1. Si vacancy with added H near the interface of SiO2 on 4H-SiC(11-20), 2.3 Å into the 4H-SiC from interface 1: HSE06 (remark: one site in one model; the passivant doesn't stay bonded at the defect; the defect moves or rebonds away from this site; its rebonding leaves an atom further out short of a bond; its depth differs with its charge; this method missed its lab check) position of the +2/+1 charge transition level relative to the valence-band maximum of 4H-SiC 0.55 eV, position of the +1/0 charge transition level relative to the valence-band maximum of 4H-SiC 1.58 eV, position of the 0/-1 charge transition level relative to the valence-band maximum of 4H-SiC 2.33 eV